When Sn2Se2S (Pm) is calculated with HSE06 (remark: doubtful: it includes the strain energy of another functional's geometry), the mixing enthalpy with respect to R-3m Sn2Se3 and R-3m Sn2S3 is 3.731 meV/atom. When monoclinic S3 Se3 Sn4 (P2/m) is calculated with r²SCAN-L (remark: doubtful: it includes the strain energy of another functional's geometry), the mixing enthalpy with respect to R-3m Sn2Se3 and R-3m Sn2S3 is 8.025 meV/atom.